First-principles data

- TiFe4Zn intermetallic (space group No. 216), -0.8% isotropic strain within the (110) plane: PBEsol (remark: doubtful) net magnetic moment μ 0.9 μ_B/atom
- Ni5LiP (space group P4/mmm), +3% uniaxial strain along [110]: r2SCAN-L net magnetic moment μ 0.1 μ_B/atom
- Al2PtRhFe2Ti2 (space group No. 115): AM05 (remark: doubtful) net magnetic moment μ 0.0 μ_B/atom
- CaCu3O4 (calcium copper oxide) (space group No. 65), -1% [010] uniaxial strain: WC net magnetic moment μ 0.0 μ_B/atom
- SrCrO2 (strontium chromium oxide) (space group No. 123), -1% isotropic strain within the (100) plane: r²SCAN net magnetic moment μ 0.0 μ_B/atom
- Ti4CoCu (space group P4/mmm), on the lattice of Ti4CoAg: r²SCAN net magnetic moment μ 0.1 μ_B/atom
- double perovskite IrZnLa2O6: r²SCAN net magnetic moment μ 0.1 μ_B/atom
- Sc2MnIr3 intermetallic (space group No. 164): PBEsol net magnetic moment μ 0.7 μ_B/atom
- MgMnCu2N (magnesium manganese copper nitride) (space group No. 123): HSE06 (remark: not the ground state) net magnetic moment μ 0.6 μ_B/atom
- TaMn2Ga intermetallic (space group No. 123), +2.4% isotropic strain within the (001) plane: LDA net magnetic moment μ 0.4 μ_B/atom
- Nd2Co2Al intermetallic (space group No. 71): SOGGA (remark: doubtful) net magnetic moment μ 1.2 μ_B/atom
- Fe7Cr6 intermetallic (space group No. 166), +2% isotropic strain within the (0001) plane: rMS-RPBEl (remark: doubtful) net magnetic moment μ 0.3 μ_B/atom
- VCdBr4 (vanadium cadmium bromide) (space group No. 12), moments aligned in the same direction: GAM net magnetic moment μ 0.5 μ_B/atom
- ScMnPt2 intermetallic (space group No. 123), -3.6% biaxial strain parallel to (001), zero out-of-plane strain: TM net magnetic moment μ 1.0 μ_B/atom
- YCo intermetallic (space group No. 194): rev-vdW-DF2+SOC net magnetic moment μ 0.3 μ_B/atom; vs experiment: YCo (amorphous): saturation moment per atom 0.3 μB (film, 4.2 K)
- La2FeTe (lanthanum iron telluride) (space group No. 166), at the lattice parameters of La2GaTe: LAK net magnetic moment μ 0.0 μ_B/atom
- L12 CrPd3 (space group Pm-3m), -0.8% biaxial strain in the (001) plane: r2SCAN+rVV10 net magnetic moment μ 0.0 μ_B/atom
- Co3CuInBi intermetallic (space group No. 156): TM net magnetic moment μ 0.3 μ_B/atom
- UAu2Si2 (uranium gold silicide) (space group No. 139): optB88-vdW net magnetic moment μ 0.0 μ_B/atom
- Sn4AgAuCuCo (space group No. 8): PBEsol net magnetic moment μ 0.0 μ_B/atom
- LaCoNb2O7Br (space group P4/mmm), +1.5% biaxial strain in the (001) plane: HSEsol net magnetic moment μ 0.2 μ_B/atom
- Ti2CoAl5 (space group P4/mmm): r²SCAN net magnetic moment μ 0.2 μ_B/atom
- Ni2Cu intermetallic (space group No. 10): r²SCAN net magnetic moment μ 0.4 μ_B/atom
- MnTe2 (manganese ditelluride) (space group No. 166), -0.8% isotropic strain within the (0001) plane: rev-vdW-DF2 net magnetic moment μ 0.9 μ_B/atom